Simulation summary

model 4 of SiO2 on polar 4H-SiC surfaces, added Cl atom (bonded to 1 C at 1.79 Å; 0.9 Å into the amorphous SiO2 from the interface at the Si face (0001) of 4H-SiC) at a C dangling bond (backed by three C, a C on a Si site of the top layer) with added Cl (charge 0; at the interface at the Si face (0001) of 4H-SiC) in a stack | HSE06 (remark: one small model of the interface) | ground-state intrinsic atomic orbital (IAO) charge on the chlorine atom -0.03 e